DFT results

Compound, Space group, Case, Functional, Remark, Result
O vacancy defect near the interface of an amorphous SiO2 film with a β-Ga2O3(-201) substrate, -, "within a-SiO2, 1.3 Å beyond interface 2, first shell of 2 Si", r2SCAN, one site in one model; the same calculation in HSE06 missed its lab check, effective correlation energy U (charge +1) -0.84 eV
dissociation of adsorbed CH3CH2OH into adsorbed CH3CH2O and H on O-precovered Ru(0001) (9.8 O atoms per nm²), -, 1.02 nm² of surface per periodic cell, rev-vdW-DF2, this method missed its lab check on clean surfaces' barriers; any barrier to entering the layer is left out, energy of the transition state relative to the gas-phase reactant 0.04 eV
a single N adatom on bare TiC(100), -, -, RPBE, the same calculation in r2SCAN+rVV10 missed its lab check on barriers, hopping diffusion barrier in the easiest direction 0.830 eV
pre-reactive complex for gas-phase ligand exchange between Ti(CH3)Cl3 and SiH3N(CH3)2 to give Ti(N(CH3)2)(CH3)Cl2 and SiH3Cl, -, 2S+1 = 1, PW6B95-D3(BJ)//ωB97X-D3(BJ), not checked against measurements, enthalpy at 298 K relative to the separated reactants -41.7 kJ/mol
zinc-blende SiGe, F-43m, "Ir on Si's site, an ordered alloy, net spin 0 μB at charge +1 and 1 μB at charge 0", HISS, such values missed their lab check, vertical emission energy if radiative (electron capture at charge +1) 0.60 eV; vertical photoionization energy (electron release from charge 0) 0.87 eV; vertical emission energy if radiative (hole capture at charge 0) 0.48 eV; vertical photoionization energy (hole release from charge +1) 0.75 eV
Mo, Im-3m, "randomly placed S atoms on Mo sites, 6.0 per 100 lattice sites", PBEsol, -, "root-mean-square displacement of the atoms from their lattice sites 0.09 Å; largest principal strain against the perfect crystal at equal volume (in any cell, uncertain by up to 2 points) 0.4 %"
amorphous Ga-Zn oxide (Ga:Zn = 1:1), -, "O atom (bonded to 1 Ga and 3 Zn; 2.72 Å from the defect) at an O vacancy holding two H (charge 0; as two H on metals; the missing O was bonded to 2 Ga and 1 Zn; nearest metals Ga at 1.7 Å, Ga at 2.0 Å, Zn at 2.4 Å, Zn at 3.0 Å and Zn at 3.3 Å)", r2SCAN, such values missed their lab check; a learned potential made the glass, quadrupole coupling C_Q of ¹⁷O 2.44 MHz; field-gradient asymmetry η 0.75
gallium nitride (GaN), -, "sulfur-for-nitrogen substitution paired with a gallium vacancy, most favourable atomic arrangement for each defect charge", HSE06, the spin is unsure; not checked against measurements, "relaxation volume (charge +1, Fermi level at the valence band top) 10.6 Å³; relaxation volume (charge +1, Fermi level at the conduction band bottom) 16.7 Å³; slope of the formation energy with tensile biaxial strain in the (001) plane (charge +1, Fermi level at the valence band top) -289 meV/%; slope of the formation energy with tensile strain under uniaxial stress along [100] (charge +1, Fermi level at the valence band top) -98 meV/%"
amorphous phase of GeO2, -, "reaction Ge-O + HCl → Ge-Cl + H-O of one molecule with one Ge-O bond, attack on the Ge of an GeO4 unit at one 1.75 Å bond chosen for a low saddle point, leaving O shared by 2 Ge with a bridging angle of 128°", r2SCAN on r2SCAN+rVV10 geometries, "barely checked against measurements; a learned potential made the glass; other bonds change too; probably about 0.2 eV too low, to judge by coupled cluster on molecules; the highest of 2 saddles; a higher saddle may lie on the way", transition-state energy (relative to the free gas and the empty glass) 0.21 eV; activation barrier (from the molecule's lowest state beside the bond) 0.46 eV
H adsorbed on the Si-terminated (112) surface of tetragonal WSi2 with 7.2 preadsorbed O atoms per nm², -, 1.24 nm² of surface per periodic cell, r2SCAN+rVV10//rev-vdW-DF2, the same calculation in rev-vdW-DF2 missed its lab check on clean surfaces; the surface itself rearranges; the layer rearranges into a lower form than its reference; the search may have missed a lower arrangement of the layer; may include a further rebuilding of the surface, formation energy (against H2(g)) -0.54 eV; change in adsorption energy from the clean surface (positive if weaker) 0.15 eV
Ag on free-standing pristine 1L 1H-MoS2 under +2% biaxial strain (tensile), -, -, rev-vdW-DF2 on r2SCAN+rVV10 geometries, not checked against measurements, barrier to pass through the sheet from its deepest site 4.82 eV
amorphous Ga2O3, -, "O atom (bonded to 3 Ga at 1.84 to 1.96 Å) (the lower in coupling of 2 such), defect-free, quenched sample 6", HSE06 on r2SCAN geometries, such values missed their lab check; a learned potential made the glass, quadrupole coupling C_Q of ¹⁷O 5.97 MHz
B diffusion along the coincidence interface of Rh(111) with TiN(001), -, "16:11 heterointerface supercell, azimuthal angle 4.3°, misfit strain of 2.4% and -0.8% accommodated in TiN", PBEsol, the same calculation in r2SCAN missed its lab check; an idealized interface, migration barrier of the interstitial B (along [-101]) 2.11 eV; migration barrier of the interstitial B (along [1-21]) 2.11 eV
the gas-phase dissociation Ir(iPr-amd)(C2H4)⁺ → Ir(C2H4) + iPr-amd⁺ (rearranged), -, "iPr-amd: N,N'-diisopropylacetamidinato", ωB97M-V//ωB97X-D3(BJ), not checked against measurements, dissociation energy at 0 K 3.16 eV
the reaction Ti(N(CH3)2)3* → Ti(N(CH3)2)2* + N(CH3)2* on Si/Ti-terminated C54-TiSi2(131) (axes a < b < c), -, -, r2SCAN+rVV10//rev-vdW-DF2, this method puts whole depositions too far uphill, reaction energy (each species adsorbed separately) -0.09 eV
F-decorated O vacancy near the interface of amorphous SiO2 on amorphous InGaZnO4, -, "d_int = 0.1 Å (in a-SiO2, from interface #2)", HSE06, one site in one model, "net spin moment (charge state -1) 0.00 μB; length of the F atom's shortest bond, to Si (charge state -1) 1.636 Å; intrinsic atomic orbital (IAO) charge of the F atom (charge state -1) -0.52 e"
gaseous WCl5(py)⁺, -, "singlet, cation of: pentachloro(pyridine)tungsten", ωB97X-D3(BJ), -, largest Cl-W-N angle 180 degrees
reaction Cu(dmap)2* → Cu(dmap)* + dmap* on Al-terminated θ-CuAl2(001) precovered with 10.9 O per nm², -, "1.83 nm² cell, dmap: 1-dimethylamino-2-propoxide", RPBE//rev-vdW-DF2, "this method puts whole depositions too far uphill; the surface itself rearranges; the layer rearranges into a higher form than its reference, and a lower one may exist; an adsorbed state may be short-lived; it may split as it lands; the layer rearranges into a lower form than its reference; the layer has a lower arrangement that the search missed", reaction energy (each species adsorbed separately) -2.21 eV
amorphous In-Ga-Zn oxide (In:Ga:Zn = 1:3:6), -, "O atom (bonded to 1 Ga and 3 Zn; 1.82 Å from the defect) at an O vacancy with one H 3.7 Å away (charge -1; as H on metal; the missing O was bonded to 1 Ga and 3 Zn; the metals nearest to the vacant site are Ga at 1.3 Å, Ga at 1.7 Å, Zn at 2.3 Å, Zn at 3.3 Å and Zn at 3.4 Å)", HSE06 on r2SCAN geometries, "such values missed their lab check; a learned potential made the glass; metals trap two of the electrons, and in HSE06 such forms are almost never as stable as charge +1; the sign means little, as η is near 1", quadrupole coupling C_Q of ¹⁷O 2.70 MHz
the gas-phase oxygen transfer Rh(Me-amd)(CO)2 + N2O → RhO(Me-amd)(CO)2 + N2, -, "Me-amd: N,N'-dimethylacetamidinate", ωB97X-D3(BJ), -, Hirshfeld charge on the Rh in the first reactant 0.22 e; N-O distance (reacting bond in the second reactant) 1.18 Å; N-O Mayer bond order (reacting bond in the second reactant) 1.74; Hirshfeld charge on the N at the reaction site in the second reactant 0.22 e
Ge, -, "substitutional gallium impurity paired with oxygen in an interstitial position, at the measured lattice, charge -1, C1 but nearly Cs symmetry, local vibrational mode: the 2nd highest of 2", r2SCAN, -, "harmonic wavenumber 453 cm-1; harmonic wavenumber (64-site cell, one k-point) 449 cm-1; harmonic wavenumber (¹⁸O in place of ¹⁶O at the defect's O) 437 cm-1"
IrCl* on Al/Ir-terminated IrAl(110) precovered with 3.9 I*/nm², -, 1.02 nm² of surface per periodic cell, optB88-vdW//rev-vdW-DF2, the same calculation in rev-vdW-DF2 missed its lab check on clean surfaces, "formation energy (against Ir(s), HCl(g) and H2(g)) 0.24 eV; change in adsorption energy from the clean surface (positive if weaker) 0.28 eV"
amorphous oxide of In and Zn in the atomic ratio 1:2, -, "O atom (bonded to 2 In and 2 Zn; 3.13 Å from the defect) at an O vacancy with one H 2.4 Å away (charge -1; as H on metal; the missing O was bonded to 2 In and 2 Zn; the metals nearest to the vacant site are In at 1.8 Å, Zn at 2.2 Å, In at 2.4 Å, Zn at 2.4 Å and Zn at 3.5 Å)", LAK on r2SCAN geometries, "such values missed their lab check; a learned potential made the glass; it may ionize in a larger cell; metals trap two of the electrons, and in HSE06 such forms are almost never as stable as charge +1", quadrupole coupling C_Q of ¹⁷O 1.93 MHz
acetic acid adsorbed on bare zinc-blende ZnS(110), -, "intact molecule, surface coverage 0.82 nm^-2", ωB97M-V//r2SCAN+rVV10, the same calculation in r2SCAN+rVV10 missed its lab check, adsorption energy (negative if bound) -1.08 eV